DFT results

r²SCAN, against HSE06's band edges gives the cobalt interstitial in zinc-blende GaN [F-43m, cubic] a donor CTL below the CB minimum of 0.07 eV and a deepest defect transition level, from the nearer of the VBM and CBM of 1.40 eV.
r²SCAN gives a neutral oxygen monovacancy in rhombohedral PbGeO$_{3}$ [R-3, rhombohedral] a change in total cell magnetization due to one vacancy of 0.00 Bohr magnetons.
r²SCAN gives Fe2Ni3 [P4/mmm] an enthalpy of formation of -0.11 eV/atom.
r²SCAN gives the (11-22) surface of Nb2Fe3Al [P63/mmc] a work function φ of 4.14 eV.
r²SCAN+rVV10 predicts that the (102) surface of AgCuIn2Se4 [I-4] has a γ$_{surf}$ of 0.54 J/m².
r²SCAN predicts that the (001) surface of Nb3P [P42/n] has a γ$_{surf}$ of 2.43 J/m².
DD-r²SCANH with spin-orbit coupling gives orthorhombic SrYCuS$_{3}$ [Pnma, orthorhombic] a calculated band gap E$_{g}$ of 2.61 eV.
r²SCAN predicts that tetragonal SrCoSi [P4/nmm, tetragonal] has a volume per atom of 22.9 Å³ per atom.
r²SCAN+rVV10 predicts that the (021) surface of triclinic AgZn$_{3}$GaSe$_{5}$ [P1, triclinic] (remark: a learned potential puts a cut that couldn't be used 0.06 J/m² lower) has a CBM depth below vacuum (semi-local functional) of 4.44 eV and a semi-local DFT ionization potential (IP) of 5.85 eV.
r²SCAN gives the (411) surface of cubic La$_{3}$Ni$_{3}$Sb$_{4}$ [I-43d, cubic] (spin polarization neglected) a γ$_{surf}$ of 0.95 J/m².
r²SCAN predicts that triclinic Y$_{2}$Te$_{5}$O$_{13}$ [P-1, triclinic] has a modulus of elasticity in shear of 28 GPa and an elastic modulus (E) of 68 GPa.
r²SCAN+rVV10 gives La2NiS [Cmcm] a volume per atom of 24.4 Å³ per atom.